DFT results

* a-GaZnO (Ga:Zn = 1:2), Ga atom (neighbours O at 1.82, 1.88 and 1.88 Å; H at 1.59 Å; nearest metal Zn at 2.82 Å; 1.59 Å from the defect) at interstitial H (charge -1; as H on metal; nearest metals Ga at 1.6 Å, Zn at 1.7 Å, Zn at 2.8 Å, Ga at 3.1 Å and Zn at 3.4 Å): LAK ΔSCF on r2SCAN geometries (remark: not checked against measurements; a learned potential made the glass; usually not the lowest form at this charge; includes a lasting rearrangement of the glass; without the cell's charged background, about 0.2 eV higher per unit of positive charge) core-level Ga 2p binding-energy shift (relative to its element's mean in the defect-free film) -0.07 eV